We ran DD-PBE0 on HSE06 geometries on a Ti substitutional on Ga (Ti(Ga)) in zinc-blende GaAs (charge -1, spin 1, about Td symmetry, nucleus: As with 4 Ga at 2.44 to 2.45 Å, 6.21 Å from the atom with the most spin, mean of 12 alike) (remark: the isotropic part lacks core polarization) and found that its A_iso(⁷⁵As) is 3.19 MHz and its axial component T of the As-75 hyperfine tensor (A∥ = a_iso + 2T) is 0.27 MHz.